First-principles data

We ran r²SCAN on an orthorhombic Li1 Sr2 Zn1(015) slab in #38 and found that its surface energy is 0.43 J/m².
We ran r²SCAN on an orthorhombic Ge1 Mg40 N32 Zn7(011) slab in #44 and found that its surface energy is 1.03 J/m².
We ran r²SCAN on a rhombohedral C2 Hf1 Nb2(01$\bar{1}$8) slab in #160 and found that its surface energy is 2.28 J/m².
When an orthorhombic N1 Ti1 V2(041) slab in #20 is calculated with r²SCAN, the surface energy is 2.87 J/m².
We ran r2SCAN+rVV10 on a L12 Pt$_{3}$Ag(211) slab in #221 and found that its surface energy is 2.07 J/m².
We ran r²SCAN on a tetragonal Ag1 Li1 Pd2(116) slab in #139 and found that its surface energy is 1.27 J/m².
We ran r2SCAN+rVV10 on a rhombohedral Bi1 Er1 O3(10$\bar{1}$0) slab in #161 and found that its surface energy is 1.19 J/m².
When a monoclinic Al3 Cr4 Mg4 S16 Sb1(011) slab in #10 is calculated with r²SCAN, the surface energy is 0.93 J/m².
We ran r²SCAN on a luzonite Cu$_{3}$AsS$_{4}$(111) slab and found that its surface energy is 0.38 J/m².
We ran r²SCAN on an orthorhombic N3 Pr2 Si1(010) slab in #64 and found that its surface energy is 0.93 J/m².
We ran r²SCAN on the (001) surface of Ca3NiPd in P21/m (no spin) and found that its surface energy is 0.74 J/m².
When the (11-20) surface of ZnGaPS in R3m is calculated with r²SCAN, the surface energy is 0.73 J/m².
We ran r²SCAN on a cubic Al16 Hf6 Rh7(211) slab in #225 and found that its surface energy is 2.03 J/m².
When the (10-1) surface of beta-Ca2SiO4 in P21/c is calculated with r²SCAN, the surface energy is 0.89 J/m².
When the (001) surface of NaSr2Nb2O7 in I4/mmm is calculated with r²SCAN, the surface energy is 0.78 J/m².
When a cubic Cd3 Mg1 S4(210) slab in #215 is calculated with r2SCAN+rVV10, the surface energy is 0.76 J/m².
When a chalcopyrite BeSnAs$_{2}$(101) slab in #122 is calculated with r²SCAN, the surface energy is 0.83 J/m².
We ran r²SCAN on the (10-10) surface of Tm5MgIn3 in P63/mcm and found that its surface energy is 1.09 J/m².
When the (001) surface of D022 NbPd3 in I4/mmm is calculated with r²SCAN, the surface energy is 2.18 J/m².
When a rhombohedral Bi1 Cs1 Te2(10$\bar{1}$1) slab in #166 is calculated with r2SCAN+rVV10, the surface energy is 0.34 J/m².
When the (001) surface of BaCaGdBiO6 in P-1 is calculated with r²SCAN, the surface energy is 0.95 J/m².
We ran r2SCAN+rVV10 on the (10-2) surface of LaBi3S6 in P21/m (remark: perhaps lowered by a distortion) and found that its surface energy is 0.48 J/m².
We ran r²SCAN on a trigonal Co5 Ga1 Mn6(0001) slab in #156 and found that its surface energy is 2.31 J/m².
We ran r²SCAN on the (111) surface of PrRhSi2 in Cmcm and found that its surface energy is 1.36 J/m².